r2SCAN on r2SCAN+rVV10 geometries run on bare W(110), surface W atom (bonded to H and 10 W; level with the adsorbate-free surface's top heavy atom; one of 2 alike) beside reacted HCl (split into Cl (on W) and H (on W)), coverage 0.88 per nm² (remark: other products may be lower) finished: Q_Bader of W (ground state) = 0.13 e, q_Bader(W) with the core hole (hole charge included) = -0.45 e, spread of the W 4f7/2 initial-state shifts across like atoms (highest minus lowest) = 0.11 eV